| crystal | case | method | remark | result |
|---|---|---|---|---|
| α-cristobalite SiO2(101) with 4.9 single silanols per nm² | band of the O-H stretch of OH bonded to Si (the higher in wavenumber of 2 such; one mode per cell) at the reacting site after the step O-H* + SiH2I2 → O-SiH2I* + HI, 1.6 nm² cell | DFT-PBEsol | such values missed their lab check in r2SCAN+rVV10; the product may have lower forms | harmonic normal-mode frequency 3735 cm⁻¹ |
| low-density non-crystalline InGaZnO4 (mass density 5.24 g/cm³) | In atom (bonded to 6 O; to 5 O without the defect; 2.73 Å from the defect) at interstitial H (charge -1; as a hydroxyl; nearest metals Zn at 2.6 Å, In at 2.7 Å, In at 2.7 Å, Ga at 3.0 Å and Ga at 3.3 Å) | HSE06 on r²SCAN geometries | such values missed their lab check, which had only other elements; a learned potential made the glass; metals trap two of the electrons, and in HSE06 such forms are almost never as stable as charge +1; includes a lasting rearrangement of the glass | QCC C_Q for In-115 109 MHz |